First-principles data

[LAK on r2SCAN geometries] amorphous InGaZnO4 of low density (5.53 g/cm³), Zn atom (bonded to 4 O; 3.25 Å from the defect) at an O vacancy holding two H (charge 0; as two H on metals; the missing O was bonded to 3 In and 1 Ga; nearest metals Ga at 1.9 Å, In at 2.3 Å, In at 2.4 Å, In at 2.8 Å and In at 3.6 Å) (remark: such values missed their lab check; a learned potential made the glass; includes a lasting rearrangement of the glass): quadrupole coupling C_Q of ⁶⁷Zn = 23.5 MHz